Computed values

With r²SCAN, we obtain for a (001)-oriented triclinic MgB12H9 surface (P1) (remark: may be polar) a surface energy of 0.58 J/m2. With r²SCAN, we obtain for orthorhombic Fe3Mn4Mo (Fmmm) an average volume per atom of 12.9 Å³ per atom. Calculations on monoclinic FeMnGe2 (Cm) with r²SCAN yield a volumetric mass density of 7.24 g/cm^3, an energy relative to the most stable decomposition products of 86 meV/atom, a cohesive energy of 3.95 eV per atom and a density of states at the Fermi level of 0.47 per eV per atom. With r2SCAN+U, we obtain for rhombohedral Ti8O13 (R-3) a G of 67 GPa and a Young's modulus of 176 GPa. With r²SCAN, we obtain for hexagonal FeB3 (P-6m2) a ΔHf of -0.07 eV per atom. With r2SCAN+rVV10, we obtain for monoclinic PtRuP4 (P2_1) a gravimetric O2 uptake in the first step of 9.5 %. With r²SCAN, we obtain for Cr2GaGe (P4/nmm) a volumetric mass density of 6.67 g/cm^3, an energy relative to the most stable decomposition products of 56 meV/atom, a cohesive energy of 3.44 eV per atom and a density of states at the Fermi level of 0.29 per eV per atom. With r2SCAN+rVV10, we obtain for tetragonal Mn2CoS3 (P-4m2) a volumetric mass density of 3.71 g/cm^3, an energy relative to the most stable decomposition products of 9 meV/atom and a cohesive energy of 4.42 eV per atom. With r2SCAN+rVV10, we obtain for SrSn3 (P-3m1) (no spin) an average volume per atom of 33.7 Å³ per atom. Calculations on orthorhombic Nb4MnTe4 (Ibam) (double counting: fixed, bands: pbesol, kelvin: 600) with PBEsol+DMFT at 600 K with a fixed double counting yield a minimum of the magnetic-ion character at the VBM and at the CBM (DMFT, 0 if gapless or if the gap is set by a wide band) of 0.00 %. Calculations on tetragonal Co2Fe3Si2 (P-4m2) with r²SCAN yield a total magnetic moment per atom of 1.28 Bohr magnetons per atom. With r²SCAN, we obtain for a (110)-oriented tetragonal SnMn4NbTiSb surface (P4/mmm) a surface energy of 1.30 J/m2. Calculations on rhombohedral RuCa3LiO6 (R-3c) with r²SCAN yield an average volume per atom of 11.9 Å³ per atom. With r²SCAN, we obtain for monoclinic InPd3Si4 (C2/m) a volumetric mass density of 6.50 g/cm^3, an energy relative to the most stable decomposition products of 85 meV/atom, a cohesive energy of 4.50 eV per atom and a density of states at the Fermi level of 0.28 per eV per atom. Calculations on orthorhombic V2TaC2 (Fddd) with r²SCAN yield a total magnetic moment per atom of 0.00 Bohr magnetons per atom. With r2SCAN+rVV10, we obtain for rhombohedral RuAg3Cl6 (R-3m) a volumetric mass density of 4.26 g/cm^3, an energy relative to the most stable decomposition products of 96 meV/atom and a cohesive energy of 3.04 eV per atom.